1. SrPdGe3 (space group I4mm), neutral Sr vacancy defect: r²SCAN total magnetic moment difference (cell with one vacancy minus perfect cell) 0.00 μ_B
2. BaS3 (space group P21212), neutral S vacancy: r2SCAN+rVV10 total magnetic moment difference (cell with one vacancy minus perfect cell) 0.00 μ_B
3. Nb2N3 (space group Pnma), neutral N vacancy defect: r²SCAN total magnetic moment difference (cell with one vacancy minus perfect cell) 0.00 μ_B
4. Y3RuGa3 (space group C2/m), neutral Ga vacancy defect: r²SCAN total magnetic moment difference (cell with one vacancy minus perfect cell) 0.00 μ_B
5. PbPdO2 (space group Imma), neutral O vacancy defect: r²SCAN total magnetic moment difference (cell with one vacancy minus perfect cell) 0.00 μ_B
6. Ge2Te2Se (space group Cmc21), neutral Ge vacancy defect: r2SCAN+rVV10 total magnetic moment difference (cell with one vacancy minus perfect cell) 0.00 μ_B
7. Lu2W3O12 (space group Pbcn), neutral O vacancy defect: r²SCAN total magnetic moment difference (cell with one vacancy minus perfect cell) 0.00 μ_B
8. AlGeTe (space group R-3m), neutral Te vacancy defect: r2SCAN+rVV10 total magnetic moment difference (cell with one vacancy minus perfect cell) 0.00 μ_B
9. ThFeAsN (space group P4/nmm), neutral N vacancy: r²SCAN total magnetic moment difference (cell with one vacancy minus perfect cell) 0.63 μ_B
10. Ti3GeO8 (space group Cmmm), neutral O vacancy defect: r²SCAN total magnetic moment difference (cell with one vacancy minus perfect cell) 0.69 μ_B
11. MgAg2Zn (space group Fm-3m), neutral Ag vacancy defect: r2SCAN+rVV10 total magnetic moment difference (cell with one vacancy minus perfect cell) 0.00 μ_B
12. HfO2 (space group Pbcn), neutral Hf vacancy defect: r²SCAN total magnetic moment difference (cell with one vacancy minus perfect cell) 2 μ_B
13. K2HfSe3 (space group C2/m), neutral Se vacancy defect: r2SCAN+rVV10 total magnetic moment difference (cell with one vacancy minus perfect cell) 0.00 μ_B
14. MgNiGeO4 (space group Pnma), neutral O vacancy defect: r2SCAN+U total magnetic moment difference (cell with one vacancy minus perfect cell) 0.00 μ_B
15. Cu2Ga2TeSe3 (space group C2), neutral Cu vacancy defect: r2SCAN+rVV10 total magnetic moment difference (cell with one vacancy minus perfect cell) 0.00 μ_B
16. Gd3BiO3 (space group C2/m), neutral O vacancy defect: r²SCAN total magnetic moment difference (cell with one vacancy minus perfect cell) 0.00 μ_B